## CaCu4Zn8 [I4/mmm]
r²SCAN+rVV10 results
volumetric mass density: 7.37 g/cm³
energy above the lowest-energy combination of other phases: 11 meV atom⁻¹
E_coh per atom: 2.65 eV per atom
Fermi-level density of states: 0.34 per eV per atom

## CdAs2 [I4122]
HSE06 results
calculated direct band gap: 1.50 eV

## Al2CuZr [P4/mmm, tetragonal]
r²SCAN results
mean atomic volume: 16.2 A^3/atom

## NbS5 [Cmcm, orthorhombic]
r²SCAN+rVV10 results
magnetization M: 0.00 μ_B/atom

## Hf7Mg16NbO32 [C2/m, monoclinic]
r²SCAN results
volumetric mass density: 5.23 g/cm³
energy above the lowest-energy combination of other phases: 97 meV atom⁻¹
E_coh per atom: 6.20 eV per atom

## Hf3O8Sn [P2, monoclinic]
HSE06 results
calculated direct band gap: 5.65 eV
calculated SOC-corrected band gap: 5.52 eV
volumetric mass density: 8.90 g/cm³
energy above the lowest-energy combination of other phases: 31 meV atom⁻¹

## AlCd2CuSe4 [I-4, tetragonal]
HSE06 results
calculated bandgap: 1.68 eV

## As2CuO6 [C2/m, monoclinic]
r²SCAN+U results
calculated bandgap: 2.02 eV

## (11-20) Cu18P18ScSr17 surface [P-3m1, trigonal]
r²SCAN results
surface energy per unit area: 0.97 J m-2

## (210) AsNi7Si16 surface [Fm-3m, cubic], non-spin-polarized
r²SCAN results
surface energy per unit area: 0.95 J m-2

## As3In4Se [Pm-3m, cubic]
r²SCAN+rVV10 results
B_0: 74 GPa

## BiLi8Sb2 [Immm, orthorhombic]
r²SCAN+rVV10 results
formation energy: -0.65 eV per atom